bare Mo(110), C atom (bonded to 3 C, and to Mo of the surface) of intact adsorbed Pt(MeCp)Me3, coverage 0.89 per nm² by r2SCAN+rVV10 (remark: partly dissociated, with a bond stretched by over 18%) -> C-C bond length (min) 1.44 Å, longest C–C bond length 1.50 Å, adsorbate–surface C–Mo bond length 2.67 Å, height relative to the topmost heavy atom of the surface before adsorption 2.3 Å
bare AlN(10-10), C atom (bonded to 2 C and F) of intact adsorbed hexafluorobutadiene, coverage 1.08 per nm² by r2SCAN+rVV10 (remark: at best metastable, as a reacted form is lower) -> C-C bond length (min) 1.33 Å, longest C–C bond length 1.46 Å, bond distance R(C–F) 1.45 Å, height relative to the topmost heavy atom of the surface before adsorption 2.4 Å
clean (111) surface of iridium, C atom (in C7H9Ru; bonded to 3 C and Ru) of the adsorbed product of the step Ru(EtCp)2 → Ru(EtCp)* + EtCp*, coverage 0.98 per nm² by r2SCAN+rVV10 (remark: the product may have lower forms) -> C-C bond length (min) 1.42 Å, longest C–C bond length 1.49 Å, bond distance R(C–Ru) 2.29 Å, height relative to the topmost heavy atom of the surface before adsorption 3.7 Å
clean (0001) surface of titanium, C atom (in C5HF4O2; bonded to 2 C and O) of reacted hexafluoroacetylacetone (enol) (split into C5HF4O2 (on Ti), 2 × F (on Ti) and H (on Ti)), coverage 0.84 per nm² by r2SCAN+rVV10 (remark: other products may be lower) -> C-C bond length (min) 1.33 Å, longest C–C bond length 1.48 Å, bond distance R(C–O) 1.38 Å, height relative to the topmost heavy atom of the surface before adsorption 2.4 Å